Calculated properties

| formula | case | theory | remark | oxygen K-edge photoabsorption onset (defined by σ reaching 0.25 Mb) [eV] | intensity-weighted mean energy of the O K-edge absorption (528–548 eV) [eV] | O K-edge XAS peak position (1st of 3 peaks) [eV] | energy of the 2nd of 3 peaks in the O K-edge XANES [eV] | hν at O K-edge XAS peak 3 of 3 [eV] |
|---|---|---|---|---|---|---|---|---|
| amorphous InGaZnO4 | O atom (neighbours In at 2.09 Å (which has 5 O), In at 2.10 Å (5 O), In at 2.14 Å (5 O); 2.63 Å from the defect) at an O vacancy (charge +2; the missing O was bonded to 2 In and 2 Zn; nearest metals Zn at 2.2 Å, In at 2.4 Å, In at 2.4 Å, Ga at 3.0 Å and Zn at 3.5 Å), 1 eV broadening, energy scale calibrated to ZnO's measured peak | r2SCAN with half a core hole | such values missed their lab check; a learned potential made the glass; includes a lasting rearrangement of the glass | 530.65 | 538.30 | 532.8 | 535.8 | 538.2 |